According to DFT-PBEsol, the Σ11 (113)[1-10] symmetric tilt grain boundary in fcc Ir (pulled along its normal at 0 K with the lateral lattice held, 22-site bicrystal 2.7 Å across at its narrowest with boundaries 13 Å apart, 450 eV cutoff, strain counted from the clean bicrystal's length, tension positive) has a normal stress (at 18% strain) of 28.8 GPa.